| compound | symmetry | case | functional | remark | surface energy [J m⁻²] |
|---|---|---|---|---|---|
| MgLaGa2Al | I-4m2 | (100) surface, 10.8 Å film | HSE06 | doubtful: it includes the strain energy of another functional's geometry | 1.08 |
| (11-20) InGa4PSb4 surface | R3m, No. 160 | 8.6 Å thick film | HSE06 | doubtful: it includes the strain energy of another functional's geometry | 0.42 |
| Fe-Co-Ni compound Fe3Co2Ni7 | C2, No. 5 | (001) slab, 6.0 Å thick film | r2SCAN | doubtful: it includes the strain energy of another functional's geometry | 2.37 |
| niobium manganese arsenide NbMnAs | P-62m, No. 189 | (10-10) slab, 22.3 Å thick film | PBEsol | not the ground state; doubtful | 2.15 |
| La-Pt-Ga compound LaPtGa3 | I4mm, No. 107 | (100) slab, 4.3 Å thick film | r2SCAN | - | 1.22 |
| francium zinc telluride Fr2Zn2Te3 | C2/m, No. 12 | (010) slab, 4.5 Å thick film | r2SCAN+D3(BJ) | doubtful: the cells may differ in a second way, such as a distortion that only some of them made, so their differences needn't come from the stated change | 0.22 |
| mercury zinc sulfide HgZnS2 | Pna21, No. 33 | (010) slab, 4.0 Å thick film | HSE06 | - | 0.22 |
| cobalt chromium phosphide CoCrP2 | P21/m, No. 11 | (010) slab, 10.7 Å thick film | PBEsol | - | 2.28 |
| hafnium zirconium nitride Hf2Zr3N4 | P-3m1, No. 164 | (10-10) slab, 8.3 Å thick film | r2SCAN | - | 2.51 |
| barium iridium palladium oxide BaIrPdO6 | P312, No. 149 | (11-20) slab, 10.5 Å thick film | PBEsol | - | 0.94 |
| francium yttrium oxide FrYO2 | P63/mmc, No. 194 | (11-20) slab, 5.3 Å thick film | PBEsol | - | 0.77 |
| (110) Pb4GeSe5 surface | I4, No. 79 | 13.4 Å thick film | PBEsol | - | 0.33 |